AlZnCuY (F-43m, No. 216)
functional: r2SCAN
electrons per atom (filled shells, Y 4d): 2.8
band centre from the Fermi level (filled shells, Y 4d): -2.81 eV
electrons per atom (filled shells, Cu 3d): 9.7
band centre from the Fermi level (filled shells, Cu 3d): -3.47 eV
electrons per atom (filled shells, Zn 3d): 9.9
band centre from the Fermi level (filled shells, Zn 3d): -7.99 eV